First-principles data

hybrid DFT (HSE06) gives URbI4 [#12] a calculated minimum direct energy gap of 2.12 eV.

DFT (r2SCAN) predicts that In2HfSc9 [#123] has an atomic volume of 23.5 A^3/atom.

DFT (r2SCAN) gives AgPdTiHf [#99] an electronic DOS at the Fermi energy of 0.50 per eV per atom.

DFT (r2SCAN) gives Sn2V [#180] a main component V_zz of the EFG tensor at V of -0.96 ×10²¹ V/m², a η of the EFG at V of 0.50, an abs(C_Q) for V of 1.21 MHz, a highest nuclear quadrupole resonance frequency of vanadium of 0.253 MHz, a main component V_zz of the EFG tensor at Sn of -7.89 ×10²¹ V/m² and a η of the EFG at Sn of 0.11.

r2SCAN+rVV10 gives Cd2Mg2RbSb3 [#115] an energy offset between the first and second valence bands of 0.00 eV.

DFT (r2SCAN) predicts that HoWC2 [Pnma] has a C11 of 407 GPa, a C12 of 136 GPa, a C13 of 147 GPa, a C22 of 328 GPa, a C23 of 153 GPa and a C33 of 401 GPa.

DFT (r2SCAN) predicts that Zn4Pt4Mg5 [#87] has a ratio of absorption cross-section to particle volume for a small sphere suspended in water at wavelengths of 400 to 700 nm of 19 μm²/μm³ and a ratio of absorption cross-section to particle volume for a small sphere suspended in water at wavelengths of 700 to 1350 nm of 3.3 μm²/μm³.

DFT (r2SCAN) predicts that PuNaO3 [#62] has an effective density of states at the valence band edge at 300 K of 5.8e+19 cm⁻³, a valence-band separation E_v1 − E_v2 within the VBM spin channel of 0.06 eV and an energy separation between the spin-up and spin-down valence-band maxima of 1.31 eV.

DFT (r2SCAN) predicts that ordered Hf2.5Zr0.5Fe2 [#123] has a magnetization M of 0.00 μB/atom.

DFT (r2SCAN) gives FrInS2O8 [#12] a formation enthalpy of -1.76 eV atom⁻¹.

DFT (r2SCAN) gives PtIrRuTi [#47] an unscreened plasma energy of the conduction electrons of 5.84 eV, a lowest principal unscreened plasma frequency of 5.03 eV, an energy of the lowest-lying plasmon of 12.28 eV, an α_s (opaque sample) of 36 %, a visible light transmittance of a 10 nm film of 8 % and a hyperbolic window width of 0.00 eV.

DFT (r2SCAN) gives Al4Cu2Ir [#65] an average interband ε₂ between 800 and 2500 nm of 15.

DFT (r2SCAN) gives AlVHf [#63] a ρ × λ (worst axis) of 40.9 ×10⁻¹⁶ Ω m².

DFT (r2SCAN) gives AlCo2 [#65] a hyperbolic window width of 0.00 eV and an average interband ε₂ between 800 and 2500 nm of 25.

DFT (r2SCAN) gives Al5Pd2 [#15] a reflectance dip wavelength of 570 nm and a reflectance R(λ_dip) of 57 %.

DFT (r2SCAN) gives Ba5PtN [C2/c] a calculated electronic band gap E_g with SOC included of 0.00 eV.

DFT (r2SCAN) gives AlZnScY [#216] a formation enthalpy of -0.42 eV atom⁻¹.

r2SCAN+rVV10 predicts that SnSbAs [Imm2] has a plasma energy of 6.53 eV, a Fermi velocity v_F (rms) of 11.8 ×10⁵ m/s, a figure of merit ρ_0λ of 14.7 ×10⁻¹⁶ Ω m², a min. plasma freq. of 2.30 eV, a max. plasma freq. of 8.12 eV and a ρλ along the most favorable axis of 9.96 ×10⁻¹⁶ Ω m².

r2SCAN+U predicts that RhCuAg2O4 [#10] has a spin polarisation at the Fermi level of 96 %.

r2SCAN+U predicts that ErCuTe2O6Cl [#14] has a mean atoms-in-molecules (AIM) charge on Er of 2.30 e, a mean atoms-in-molecules (AIM) charge on Cu of 1.23 e, a mean atoms-in-molecules (AIM) charge on Te of 2.37 e, a mean atoms-in-molecules (AIM) charge on Cl of -0.74 e and a mean atoms-in-molecules (AIM) charge on O of -1.25 e.

DFT (r2SCAN) predicts that ZnPdMg3 [#12] has a Pd 4d PDOS at E_F (states/eV/Pd atom) of 0.11 and a Zn 3d PDOS at E_F (states/eV/Zn atom) of 0.004.

DFT (r2SCAN) gives Li3Lu(BO3)2 [P21/c] a Bader volume averaged over Li sites of 3.2 Å³, a Bader volume averaged over Lu sites of 11.9 Å³, a Bader volume averaged over B sites of 1.5 Å³ and a Bader volume averaged over O sites of 16.2 Å³.

r2SCAN+rVV10 gives C12H13N3O5 [#2] a m_e* of 6.10 m_e.

r2SCAN+U+rVV10 gives Fe2LaBr8 [#8] a magnetization M of 0.00 μB/atom.